Imm2 Cu2SnTe3(010) on P4/nmm ZrSiS(001); r2SCAN+rVV10; work per unit area to separate the interface into two free surfaces 0.290 J/m2; shortest film–substrate distance 3.27 Å; contact potential difference Φ(Cu2SnTe3) − Φ(ZrSiS) -0.388 eV
P-3m1 La2O3(0001) on I-42d CuBS2(110); r2SCAN+rVV10; work per unit area to separate the interface into two free surfaces 0.948 J/m2; shortest film–substrate distance 1.36 Å; dipole potential step across the interface -1.20 eV